Calculated properties

r²SCAN predicts that the Al5GaNi6(010) surface (space group #65) (6.1 Å film) has an average nearest-neighbour interatomic distance of 2.433 Å, a slab thickness between the outermost nuclei of 4.285 Å and a shortest nearest-neighbor distance of 2.380 Å.
r²SCAN predicts that the Ga4ZrSc(010) surface (space group #44) (6.6 Å film) has an average nearest-neighbour interatomic distance of 2.579 Å, a slab thickness between the outermost nuclei of 5.910 Å and a shortest nearest-neighbor distance of 2.468 Å.
r²SCAN gives the (110) surface of TiNbMoAl (space group P4mm) (9.2 Å film) an average nearest-neighbour interatomic distance of 2.681 Å, a slab thickness between the outermost nuclei of 7.244 Å and a shortest nearest-neighbor distance of 2.615 Å.
r²SCAN predicts that the Heusler GaCu2Sc(110) surface (10.8 Å film) has an average nearest-neighbour interatomic distance of 2.604 Å, a slab thickness between the outermost nuclei of 9.015 Å and a shortest nearest-neighbor distance of 2.573 Å.
r²SCAN predicts that the Ga3ZnY4(010) surface (space group #44) (10.7 Å film) has an average nearest-neighbour interatomic distance of 2.803 Å, a slab thickness between the outermost nuclei of 8.520 Å and a shortest nearest-neighbor distance of 2.592 Å.
r²SCAN gives the Co6Ti2B(111) surface (space group #225) (16.7 Å film) (remark: doubtful) an average nearest-neighbour interatomic distance of 2.056 Å, a slab thickness between the outermost nuclei of 14.83 Å and a shortest nearest-neighbor distance of 1.908 Å.
GGA-PBEsol gives a (010)-cut slab of Ag3PtMg2O6 (about 14 Å thick ({11-20} on the underlying hexagonal axes), with Sr for the outermost Mg) an average nearest-neighbour interatomic distance of 2.025 Å, a vertical distance between the top and bottom atoms of 12.94 Å and a distance from a substituent to the closest unsubstituted atom of the slab of 2.344 Å.
HSE gives the Zn5S2Te3(100) surface (space group #119) (8.2 Å film) an average nearest-neighbour interatomic distance of 2.455 Å, a slab thickness between the outermost nuclei of 7.419 Å and a shortest nearest-neighbor distance of 2.289 Å.
HSE predicts that a (11-20) slab of cadmium monosulfide (CdS) (space group #160) (10.3 Å film) has an average nearest-neighbour interatomic distance of 2.496 Å, a slab thickness between the outermost nuclei of 8.585 Å and a shortest nearest-neighbor distance of 2.443 Å.
r²SCAN gives the (001) surface of WRu2 (space group I41/amd) (5.9 Å film) an average nearest-neighbour interatomic distance of 2.656 Å, a slab thickness between the outermost nuclei of 3.827 Å and a shortest nearest-neighbor distance of 2.634 Å.
r²SCAN gives the (010) surface of In4PAs3 (space group Cm) (8.5 Å film) an average nearest-neighbour interatomic distance of 2.581 Å, a slab thickness between the outermost nuclei of 7.062 Å and a shortest nearest-neighbor distance of 2.525 Å.
GGA-PBEsol gives a (010)-cut slab of Al2Zn3Mg2 (about 10 Å thick (on the ordered crystal's own axes), with Cd for the outermost Mg) an average nearest-neighbour interatomic distance of 2.776 Å, a vertical distance between the top and bottom atoms of 8.841 Å and a distance from a substituent to the closest unsubstituted atom of the slab of 2.823 Å.
GGA-PBEsol gives a (010)-cut slab of Al3CuRu2 (about 12 Å thick ({110} on the underlying cubic axes), with Ir for the outermost Ru) an average nearest-neighbour interatomic distance of 2.531 Å, a vertical distance between the top and bottom atoms of 10.92 Å and a distance from a substituent to the closest unsubstituted atom of the slab of 2.486 Å.
GGA-PBEsol predicts that the CoRuMnSi(110) surface (space group #216) (8.1 Å film) has an average nearest-neighbour interatomic distance of 2.406 Å, a slab thickness between the outermost nuclei of 6.372 Å and a shortest nearest-neighbor distance of 2.316 Å.
r²SCAN predicts that the AgPd3(111) surface (space group #221) (9.0 Å film) has an average nearest-neighbour interatomic distance of 2.772 Å, a slab thickness between the outermost nuclei of 7.014 Å and a shortest nearest-neighbor distance of 2.766 Å.
r²SCAN predicts that the CsCNSe(010) surface (space group #62) (9.5 Å film) has an average nearest-neighbour interatomic distance of 1.829 Å, a slab thickness between the outermost nuclei of 6.495 Å and a shortest nearest-neighbor distance of 1.181 Å.